Computed values

acetic acid adsorbed on TiN(111), with a full layer of O in the places of the next N, associative (non-dissociative) adsorption at 1.08 nm⁻²
functional: r2SCAN+rVV10
remark: an idealized termination; at best metastable, as a reacted form is lower in r2SCAN+rVV10; a bond of the surface opens
shortest O(adsorbate)-Ti(surface) bond length: 1.99 Å
H-bond distance (shortest), adsorbate O-H donor, H···O acceptor: 1.58 Å
largest change in C-O bond length on adsorption: -0.071 Å
largest change in O-H bond length on adsorption: 0.054 Å
largest change in C-C bond length on adsorption: -0.013 Å

gas-phase reaction La(OtBu)3 + NH3 → La(NH2)(OtBu)2 + tBuOH
functional: CCSD(T)//PBE0-D3(BJ)
remark: not checked against measurements
ΔH(298 K) of reaction: 91.8 kJ/mol

zinc monoselenide, Au replacing Zn (AuZn)
functional: r2SCAN with HSE06 band edges + a polaron self-interaction correction
remark: spin-orbit coupling matters here, and is left out; less sure for a partly filled d or f shell; may be too deep; the host's gap may be too narrow; this method missed its lab check
(-1/0) level relative to the valence band maximum: 1.03 eV
(-1/0) level's depth below the conduction band minimum: 1.39 eV
experiment: ZnSe (F-43m): defect level above the valence band 550 meV (for Au, acceptor, approximate value, photoluminescence)

SiCl2OCH(CH3)2 adsorbed on Si-terminated C49-TiSi2(021) (axes a < c < b)
functional: optB88-vdW//rev-vdW-DF2
remark: the same calculation in rev-vdW-DF2 missed its lab check
formation energy relative to CH₄(g), H₂O(g), SiH₄(g), HCl(g) and H₂(g): -1.71 eV